DFT results

PBEsol predicts that La5Al (Cmmm) has a lowest optical phonon frequency at Γ (imaginary shown as negative) of 36.04 cm^-1. B3LYP predicts that ordered Si0.5Ge0.5 (P3m1) (external pressure of 1.5 GPa) has a lowest optical phonon frequency at Γ (imaginary shown as negative) of 64.05 cm^-1. r²SCAN gives K2AgSbO4 (I-4) ((001)-plane biaxial strain: -2%) a lowest optical phonon frequency at Γ (imaginary shown as negative) of -31.72 cm^-1. HSE06 predicts that Ba2LaNbO6 (I4/m) (+1.6% axial strain along [100] at fixed cross-section) has a lowest optical phonon frequency at Γ (imaginary shown as negative) of -67.16 cm^-1. r²SCAN gives MgGa2SnN4 (I-42m) a lowest optical phonon frequency at Γ (imaginary shown as negative) of 176.8 cm^-1, an average lattice thermal conductivity at room temperature of 64.92 W/m·K, an in-plane (⊥ c) lattice thermal conductivity at room temperature of 63.21 W/m·K, a κ_L,c(300 K) of 68.35 W/m·K and a directionally averaged lattice thermal conductivity at room temperature without isotope scattering of 72.19 W/m·K. PBEsol gives ZnCd4SSe4 (Imm2) (shear strain of +3% between the [100] and [010] directions) a lowest optical phonon frequency at Γ (imaginary shown as negative) of 33.77 cm^-1. r²SCAN predicts that MnSiO3 (R-3) has a lowest optical phonon frequency at Γ (imaginary shown as negative) of 175.6 cm^-1. PBEsol gives W2InGaO8 (Imm2) a lowest optical phonon frequency at Γ (imaginary shown as negative) of 85.22 cm^-1.